According to mBEEF, Cu2GeTe3 (P1) has a near-Fermi-level density of states (DOS, window half-width ≈ 0.4 eV) of 0.261 states/eV per atom. At the GGA-PBEsol level, Ag3CrSe4 (#215) shows a near-Fermi-level density of states (DOS, window half-width ≈ 0.4 eV) of 0.462 states/eV per atom, a spin polarization near the Fermi level of 55.74 %, a modulus of rigidity (Hill average) of 7.18 GPa, a polycrystalline Young's modulus (Hill) of 19.61 GPa, a stiffness matrix element C11 of 39.86 GPa and a stiffness matrix element C12 of 16.39 GPa.